Task: estimate the AM05 result for Pd3Te8 [R-3].
Answer: density of states N(E) averaged over approximately EF ± 0.4 eV 0.528 states/eV per atom

Task: estimate the PBEsol result for Fe₂Si [P-3m1, no. 164] (ferromagnetic).
Answer: density of states N(E) averaged over approximately EF ± 0.4 eV 0.685 states/eV per atom, spin polarization near the Fermi level 21.28 % and maximum local spin moment 2.520 Bohr magnetons